intermetallic ScZr3Cu4 (space group P4/mmm, #123), (110)-oriented surface, d_slab = 6.8 Å; optB88-vdW; density of states within about 0.2 eV of the Fermi energy 1.087 states/eV per atom
intermetallic SrZnGa (space group P63/mmc, #194), (11-20)-oriented surface, d_slab = 4.5 Å; r2SCAN+SOC; WF 3.06 eV